- the transition state of the gas-phase abstraction Rh(MeCp)(chd) + F → Rh(cyclo[CH2CHCHCHCHCH])(MeCp) + HF, doublet path; chd: 1,3-cyclohexadiene: ωB97X-D3(BJ) magnitude of ν_imag 1312 cm^-1, Rh–F bond length (additional bond between the reactants) 2.21 Å, Mayer bond order (MBO) of the additional Rh–F bond linking the reactants 0.30, Hirshfeld fragment charge (first reactant) 0.25 e, excess of spin-up over spin-down electrons on the first reactant's atoms 0.95
- gas-phase silylation TS for Ta(CH₃O)₅ + Si₂H₆ → Ta(CH₃O)₄(SiH₃) + SiH₃OCH₃, singlet reaction channel: ωB97X-D3(BJ) magnitude of ν_imag 179 cm^-1, Ta–H bond length (additional bond between the reactants) 2.27 Å, Mayer bond order (MBO) of the additional Ta–H bond linking the reactants 0.18, Hirshfeld fragment charge (first reactant) 0.21 e